DFT results

Within r2SCAN+rVV10, orthorhombic ordered W0.75Mo0.25Se2 [Imm2] (-0.5% biaxial strain in the (001) plane) (remark: doubtful) is found to have an effective mass of electrons of 0.47 m_0. Within optB88-vdW, trigonal ordered GaSe0.5S0.5 [P3m1] (-4.5% biaxial strain in the (0001) plane) (remark: doubtful) is found to have an effective mass of electrons of 0.48 m_0.